DFT results

Compound  Space group  Functional  E$_{mix}$ (ref. Sc$_2$CdS$_4$ and Sc$_2$MgS$_4$, both Fd$\bar{3}$m) [meV atom⁻¹]
cubic Sc$_4$MgCdS$_8$  #216  r2SCAN meta-GGA  1.042